DFT results

HSE06 predicts that a substitutional chromium impurity at the gallium site in monoclinic gallium oxide (charge +1, spin 1, on the Ga site with 6 O at a mean 2.00 Å, about Cs symmetry, nucleus: Ga with 6 O at 1.93 to 2.10 Å, 3.06 Å from the atom with the most spin, mean of 2 alike) has a ⁶⁹Ga quadrupole coupling constant of 16.4 MHz, a η_EFG of 0.47, an atomic spin population (Voronoi partitioning) of 0.005 electrons, a s-orbital spin population in the atom's PAW sphere of 0.004 electrons and a local p-channel spin population (PAW-sphere projection) of 0.003 electrons.
PBEsol on HSE06 geometries predicts that a complex of a substitutional aluminum impurity at the gallium site and a zinc-on-gallium antisite in InGaZnO₄ (IGZO) [P2/m, monoclinic] (Ga and Zn ordered in rows, charge 0, spin 1/2, about Cs symmetry, nucleus: Ga with 5 O at 1.88 to 2.19 Å, 4.06 Å from the atom with the most spin, mean of 2 alike) has a ⁶⁹Ga quadrupole coupling constant of 10.3 MHz and an atomic spin population (Voronoi partitioning) of 0.000 electrons.
PBEsol on HSE06 geometries gives a substitutional titanium impurity at the gallium site in GaN (gallium nitride) (charge 0, spin 1/2, about Cs symmetry, nucleus: Ga with 4 N at 1.94 to 1.96 Å, 3.23 Å from the atom with the most spin, mean of 2 alike) (remark: the sign means little, as η is near 1) a ⁶⁹Ga quadrupole coupling constant of 2.47 MHz.